compound	space group	method	result
Ag2 Pd1 S4 W1	P-42m, No. 111	hybrid DFT (HSE06)	computed E_g (direct) 1.75 eV; ρ_calc 4.99 g/cc; energy above the convex hull of competing phases 146 meV/atom
ordered Ba0.5Ca0.5LaOF3	P4mm, No. 99	hybrid DFT (HSE06)	computed E_g (direct) 5.93 eV
I1 In1 Mg1 Te1	R3m, No. 160	hybrid DFT (HSE06)	computed E_g (direct) 2.52 eV; computed E_g^SOC 1.80 eV
Al2 Ge1 Mg1 O6	R3, No. 146	r2SCAN+U	computed E_g (direct) 5.40 eV